DFT-r2SCAN gives the cubic Ni$_3$Zn$_2$SbO$_8$(210) surface (space group P4$_3$32) an E$_{surf}$ of 1.50 J/m2.
r2SCAN+U gives the (130) surface of orthorhombic monocalcium ferrite (CaFe$_2$O$_4$) (space group Cmcm) an E$_{surf}$ of 0.89 J/m2.
DFT-PBEsol gives the alpha-diplatinum silicide(112) surface an E$_{surf}$ of 1.64 J/m2.
DFT-r2SCAN gives the (01-12) surface of V3Ru4Si (space group R-3m) an E$_{surf}$ of 2.70 J/m2.
DFT-r2SCAN gives the eta′-Sn$_5$Cu$_6$(001) surface an E$_{surf}$ of 0.86 J/m2.
r2SCAN+rVV10 gives the emplectite CuBiS$_2$(013) surface an E$_{surf}$ of 0.48 J/m2.
r2SCAN+rVV10 predicts that the orthorhombic Bi$_2$Sc$_3$Se(010) surface (space group Fddd) has an E$_{surf}$ of 0.59 J/m2.
r2SCAN+rVV10 gives the (011) surface of RbCdBr3 (space group Pnma) an E$_{surf}$ of 0.28 J/m2.
DFT-r2SCAN predicts that the tetragonal Ir$_3$WTi$_4$(314) surface (space group I4/mmm) has an E$_{surf}$ of 2.72 J/m2.
DFT-r2SCAN predicts that the hexagonal Sc$_3$Si$_5$(20$\bar{2}$1) surface (space group P$\bar{6}$2m) has an E$_{surf}$ of 1.17 J/m2.
DFT-r2SCAN gives the monoclinic RuTa$_{11}$Si$_{24}$(111) surface (space group C2) an E$_{surf}$ of 1.97 J/m2.
DFT-r2SCAN gives the trigonal Ta$_2$ScO$_6$(10$\bar{1}$0) surface (space group P321) an E$_{surf}$ of 1.16 J/m2.
DFT-r2SCAN predicts that the tetragonal Sn$_7$AlBe$_8$As$_{16}$(103) surface (space group I$\bar{4}$) has an E$_{surf}$ of 0.87 J/m2.
r2SCAN+rVV10 gives the tetragonal SnIn$_2$Se(102) surface (space group I$\bar{4}$2d) an E$_{surf}$ of 0.54 J/m2.
DFT-r2SCAN gives the tetragonal AlCu$_2$BO$_4$(121) surface (space group I$\bar{4}$) an E$_{surf}$ of 0.97 J/m2.
r2SCAN+rVV10 predicts that the (041) surface of orthorhombic lanthanum(III) iodide (LaI$_3$) (space group Cmcm) has an E$_{surf}$ of 0.17 J/m2.
r2SCAN+U+rVV10 predicts that the (21-30) surface of AuScO2 (space group P63/mmc) has an E$_{surf}$ of 1.26 J/m2.
DFT-r2SCAN gives the monoclinic NbCaO$_4$(21$\bar{2}$) surface (space group P2$_1$/c) an E$_{surf}$ of 0.92 J/m2.
r2SCAN+rVV10 gives the orthorhombic InHg$_3$I$_4$(010) surface (space group Cmcm) an E$_{surf}$ of 0.20 J/m2.
r2SCAN+rVV10 predicts that the orthorhombic Zn$_3$Cs$_2$S$_4$(010) surface (space group Ibam) has an E$_{surf}$ of 0.45 J/m2.
DFT-r2SCAN gives the cubic AlW$_3$(110) surface (space group Pm$\bar{3}$n) an E$_{surf}$ of 3.22 J/m2.
DFT-r2SCAN predicts that the alpha-Zr$_2$N$_2$S(0001) surface has an E$_{surf}$ of 1.14 J/m2.
r2SCAN+rVV10 predicts that the (10-12) surface of TmAgSn (space group P63mc) has an E$_{surf}$ of 1.37 J/m2.
DFT-r2SCAN predicts that the monoclinic V$_6$SiC$_3$(10$\bar{3}$) surface (space group P2$_1$/m) has an E$_{surf}$ of 2.39 J/m2.
DFT-r2SCAN gives the (101) surface of orthorhombic germanium(IV) selenide (GeSe$_2$) (space group Fdd2) an E$_{surf}$ of 0.23 J/m2.
DFT-r2SCAN gives the orthorhombic In$_2$CdGd(221) surface (space group Cmcm) an E$_{surf}$ of 0.81 J/m2.
DFT-r2SCAN gives the hexagonal Al$_2$ScCON(10$\bar{1}$2) surface (space group P6$_3$mc) (remark: may be polar) an E$_{surf}$ of 2.43 J/m2.
DFT-r2SCAN predicts that the monoclinic IrMn$_3$Sc$_2$(201) surface (space group C2/m) has an E$_{surf}$ of 1.88 J/m2.
DFT-r2SCAN gives the tetragonal MgAg$_2$GeTe$_4$(101) surface (space group I$\bar{4}$) (remark: may be polar) an E$_{surf}$ of 0.33 J/m2.
r2SCAN+rVV10 gives the (01$\bar{1}$2) surface of rhombohedral molybdenum(III) fluoride (MoF$_3$) (space group R$\bar{3}$c) an E$_{surf}$ of 1.06 J/m2.
DFT-r2SCAN predicts that the cubic PaScBa$_2$O$_6$(111) surface (space group Fm$\bar{3}$m) has an E$_{surf}$ of 1.47 J/m2.
DFT-r2SCAN predicts that the (010) surface of KSrVO4 (space group Pnma) has an E$_{surf}$ of 0.70 J/m2.